Computed values

With r2SCAN+SOC, we obtain for IrPt6Rh (space group P-6m2) (remark: doubtful: it includes the strain energy of another functional's geometry) a ΔEf of 0.1 eV per atom.
Calculations on AlCu (space group Pm-3m) with DFT-PBEsol yield a ΔEf of -0.2 eV per atom. When AlCu (η2, C2/m) is measured, the formation enthalpy is -39.9 kJ/mol.
With DFT-PBE, we obtain for K2NaNiAs2 (space group Ibam) a ΔEf of -0.3 eV per atom.
Calculations on C6Co21Hf2 (space group Fm-3m) with DFT-PBE yield a ΔEf of 0.0 eV per atom.